Calculated properties

| Compound | Space group | System | Method | Remark | Result |
|---|---|---|---|---|---|
| N vacancy near the heterointerface of Al₀.₂₅Ga₀.₇₅N grown pseudomorphically on GaN(0001) | - | 6.2 Å into the GaN from interface 2, the N face, (000-1), of GaN against Al0.25Ga0.75N, at a site bonded to 4 Ga | DFT (r2SCAN) | one site in one model; shallow levels aren't counted | charge state with the lowest formation energy at every Fermi level in the GaN gap 1 e |
| a-AlN | - | reaction Al-N + NH3 → Al-NH2 + H-N of one molecule with one Al-N bond, at one 1.9 Å bond picked as typical, with the attacked Al bonded to 4 N, and the leaving N to 4 Al at angles of 112°, 116° and 121° to the bond | rev-vdW-DF2 on r²SCAN+rVV10 geometries | the same calculation in r2SCAN+rVV10 missed its lab check on reaction energies; a learned potential made the glass; other bonds change too; the search is unsure in glasses with a metal; the attacked bond doesn't fully break | product-state energy with the free molecule plus empty glass as the zero of energy (negative = more stable) 1.86 eV |
| O interstitial in amorphous In-Zn-O (In:Zn = 1:1) | - | at a site where it rests at charge 0 as a peroxide ion, with O bonded to Zn at 1.96 Å, In at 2.13 Å, and O bonded to Zn at 1.92 Å, In at 2.35 Å | hybrid DFT (HSE06) | a learned potential made the glass; not checked against measurements, and a related check on crystals missed; the RPA puts such levels lower in energy; one site in one model | (0/2-) CTL below the CBM 0.70 eV |
| gas-phase reaction SiH(NMe2)3 + H2O → Si(NMe2)3(OH) + H2 | - | - | ωB97M(2)//PBE0-D3(BJ) | not checked against measurements; the barrier from the reactants' complex may be much higher | apparent enthalpy barrier of the single step at 298 K, relative to infinitely separated reactants 146.6 kJ mol⁻¹ |
| amorphous Si₃N₄ film surface with NH₂ and NH site densities of 4.3 and 4.3 nm⁻², respectively | - | reaction N-H* + AsH3 → N-AsH2* + H2, 1.16 nm² cell, gas at 10 Pa | transition-state theory on r²SCAN+rVV10 | this method missed its lab check on sticking probabilities; its edge-sharing tetrahedra may be unusually reactive; one patch of a glass that a learned potential made; the saddle covers only part of the step; the slab has a lower form | log10 of net reaction events per site per second at 150 °C, disregarding competing reactions -23.2; log10 of net reaction events per site per second at 250 °C, disregarding competing reactions -18.7; log10 of net reaction events per site per second at 350 °C, disregarding competing reactions -15.6; log10 of net reaction events per site per second at 450 °C, disregarding competing reactions -13.4 |
| SiO₂(101) surface in the α-cristobalite phase with a silanol number of 4.9 OH/nm² (single silanols) | - | etch step (*O)SiF3 + NH3(g) → *OH + SiF3(NH2)(g) (NH3 breaking the last Si-O back bond; once the site has reacted with 2 HF), 1.63 nm² cell | rev-vdW-DF2//r²SCAN+rVV10 | not checked against measurements | adsorption energy of the pre-reaction complex (negative if exothermic) -0.91 eV; reaction energy ΔEr (free reactants → free products) 0.57 eV; energy of reaction for the most favourable site examined, with reactants and products at infinite separation 0.50 eV; ΔE_rxn from isolated reactants to adsorbed products (before desorption) -0.10 eV; desorption energy of the gas-phase product 0.67 eV |
| hafnon (HfSiO₄) | - | V(Hf)–V(O) complex, charge -3, spin 1/2, about Cs symmetry, nucleus: O with 1 Si at 1.58 Å and 1 Hf at 1.97 Å, 3.5 Å from the atom with the most spin, mean of 2 alike | DD-PBE0 on HSE06 geometries | - | ¹⁷O isotropic hyperfine coupling constant -3.49 MHz; axial component of the ¹⁷O hyperfine tensor, (A∥ − A_iso)/2 -1.31 MHz; ¹⁷O NQCC -3.75 MHz; ∫(ρ↑ − ρ↓) dV over the atom's Voronoi cell 0.014 electrons |
| the reaction MoBr4* → MoBr3* + Br* on Mo(110) precovered with 5.3 I per nm² | - | 1.12 nm² cell | RPBE//rev-vdW-DF2 | the layer rearranges into a higher form than its reference, and a lower one may exist; the barrier may be too high, as the path starts above the reactants' lowest state; the barrier may be too low, as DFT didn't follow the whole path | activation energy from the adsorbed reactant 1.17 eV; Ea of the reverse step, with the products adsorbed apart as the reference 1.90 eV |
| pristine Ru(0001) | - | tetrakis(ethylmethylamido)hafnium adsorbed on a full inhibitor layer of (dimethylamino)trimethylsilane (bound by SiMe3(NMe2) → SiC5H14N* + ½ H2; 1.9 per nm²), less one molecule per cell,, 1.57 nm² cell | transition-state theory on rev-vdW-DF2//r²SCAN+rVV10 | not checked against measurements; the inhibitors move aside, over an unknown barrier; with estimated vibrations | Arrhenius activation energy of molecular desorption at 250 °C 2.25 eV; log10 of the first-order rate constant for molecular desorption in s⁻¹ at 150 °C -3.0; log10 of the first-order rate constant for molecular desorption in s⁻¹ at 250 °C 2.2; log10 of the first-order rate constant for molecular desorption in s⁻¹ at 350 °C 5.6 |
| amorphous In-Ga-Zn-O (In:Ga:Zn = 3:1:1) | - | H atom (of a hydroxyl; nearest O at 0.975 and 2.06 Å; its O has Zn at 2.12 Å (which has 4 O), In at 2.22 Å (6 O), In at 2.23 Å (5 O)) at interstitial H (charge +1; as a hydroxyl; nearest metals In at 2.5 Å, Zn at 2.6 Å, In at 2.8 Å, In at 2.8 Å and Zn at 2.8 Å) | HSE06 on r²SCAN geometries | such values missed their lab check, which had only other elements; a learned potential made the glass; includes a lasting rearrangement of the glass | NQCC C_Q for ²H 0.272 MHz; asymmetry parameter of the nuclear quadrupole interaction 0.03 |
| surface reaction Ta(NH₃)F₄(a) → Ta(NH₃)F₃(a) + F(a) on the N termination of ε-TaN(10-11) | - | - | rev-vdW-DF2 | this method missed its lab check; the barrier may be too low, as DFT didn't follow the whole path | activation energy from the adsorbed reactant 0.23 eV |
| hydrogen-terminated (100) surface of Si₀.₅Ge₀.₅ (2×1 reconstruction, one H per dimer atom) | - | reaction Si-H* + HfCl4 → Si-HfCl3* + HCl (ligand exchange on a hydrogen-ended surface), 1.22 nm² cell | HSE06-D3(BJ)//r²SCAN+rVV10 | not checked against measurements; one random arrangement of the alloy | precursor-state adsorption energy before reaction (negative = bound) -0.69 eV; net reaction energy including product desorption, from separated reactants to separated products 1.09 eV; energy of reaction from isolated reactants to adsorbed products, before any product desorbs 0.68 eV; E_des of the gaseous product 0.41 eV |
| amorphous In-Ga-Zn-O (In:Ga:Zn = 1:1:4) | - | O atom (bonded to 2 In and 2 Zn; 2.65 Å from the defect) at an O vacancy holding two H (charge 0; as two H on metals; the missing O was bonded to 4 Zn; nearest metals Zn at 1.9 Å, Zn at 2.0 Å, Zn at 2.1 Å, Zn at 2.1 Å and Zn at 3.7 Å) | HSE06 on r²SCAN geometries | such values missed their lab check; a learned potential made the glass; includes a lasting rearrangement of the glass | ¹⁷O C_Q -2.66 MHz |
| wurtzite ZnO | P6₃mc, No. 186 | C(Zn) defect, in the growth that favours it most, with chemical potentials relative to the elements of 0 eV for C and -0.99 eV for Zn | r²SCAN with HSE06 band edges | not checked against measurements | formation energy at the VBM for charge state +2 -1.11 eV; defect formation energy at mid-gap 1.43 eV |
| monoclinic (P21/c) ZrO₂ with Gd on 6.25% and Sc on 6.25% of cation sites and compensating vacancies on 3.12% of O sites | - | stress-free, one quasi-random Zr28Gd2Sc2O62 cell | DFT (LDA) | not checked against measurements | tr(ε∞)/3 5.14 |
| free-standing β-Ga₂O₃ (001) slab (C2/m phase) with 6 cation layers | - | indexed on a 12.2 × 3.0 × 5.8 Å cell, 2×1 cell, with 5 H2O taken up on each face per 37 Å² cell | r²SCAN+rVV10 | this method missed its lab check | E_surf (mean of both faces, relative to the crystal and free H2O at 0 K) -1.11 J/m²; E_ads per H₂O on the clean slab (negative if exothermic) -1.386 eV |
| amorphous HfO2 with 6.7 OH per nm² | - | reaction O-H* + HfCl4 → O-HfCl3* + HCl at a full inhibitor layer of pyrrole (bound by pyrrole + OH* → C4H4N* + H2O; 3.3 per nm²), less one molecule per cell,, 1.19 nm² cell | r²SCAN+rVV10 | not checked against measurements; one patch of a glass that a learned potential made | transition-state level, with the zero of energy at the separated reactants -0.80 eV; reaction barrier from the adsorbed state 1.45 eV; shift of the transition-state energy by the inhibitor, inhibited less uninhibited surface, each at its best site 0.85 eV; ΔE, separated reactants → adsorbed products -0.95 eV; net reaction energy with reactants and products at infinite separation -0.74 eV |
| IrAl | Pm-3m, No. 221 | free-standing (110) slab, 1.06 nm thick,, 5 atomic layers, with 7.9 F atoms/nm² adsorbed in an ordered layer on the top face, 300 K, current along [001] | PBEsol + non-self-consistent spin-orbit coupling on rescaled r²SCAN geometries | not checked against measurements | ballistic conductance per unit width 9.17 G₀/nm; area-normalized ballistic conductance 0.672 ×10¹⁵ S/m²; area-normalized ballistic conductance relative to bulk 2.06; σ/σ_bulk (same constant τ) 1.90; ballistic conductance ratio G/G_clean (same crystallographic direction) 0.902 |
| cubic GaAs | - | P(Ga) defect, charge +2 | DFT-PBEsol | - | P–As interatomic distance (4 closest As neighbours) 2.39 Å; stretching force constant between phosphorus and each of its 4 nearest arsenic atoms 4.7 eV/Å² |
| bimolecular gas-phase exchange B(CH₃)₃ + SiH₂Cl₂ → BCl(CH₃)₂ + SiH₂ClCH₃ | - | - | CCSD(T)//ωB97X-D3(BJ) | not checked against measurements | Δ‡H at 298 K (singlet PES, referenced to separated reactants) 171.0 kJ mol⁻¹ |
| gaseous Zn(OH)(dmap) | - | name: (1-dimethylamino-2-propoxo)(hydroxo)zinc | B2GP-PLYP-D3(BJ)//ωB97X-D3(BJ) | not checked against measurements; the ion is at best metastable; a dipole-bound anion wouldn't show in this basis | adiabatic electron affinity EA_ad -0.23 eV |
| ZrN | Fm-3m, No. 225 | random distribution of Al on the Zr sublattice, 5.8 per 100 lattice sites, or 12% of the Zr sites, atoms at rest, averaged over directions | PBEsol + Kubo-Greenwood | not checked against measurements | residual (zero-temperature) resistivity 26.7 μΩ cm; concentration-normalised residual resistivity of the defects 4.6 μΩ cm per % of sites |
| interstitial-type O defect in an electrode/dielectric/electrode stack of TaN(001) and amorphous Al₂O₃ with 4.8 more O per square nanometre | - | 3.3 Å inside the electrode from interface 1, 8.0×10¹³ per cm² | hybrid DFT (HSE06) | one site in one model | net Bader charge of the O atom -1.31 e |
| a shorted capacitor of wurtzite Al0.67Sc0.33N (0001) on Ti-ended TiN(111) and under Ru(0001) | - | 8 cation planes thick, ordered alloy with zigzag chains of the rarer cation, rock-salt TiN and hcp Ru strained to fit the film, abrupt single-domain model, polarized away from the top interface | TASK on r²SCAN+rVV10 geometries | not checked against measurements; the bottom electrode is strained by up to 5.6% | out-of-plane E-field in the film (negative if depolarizing) 0.4 MV/cm |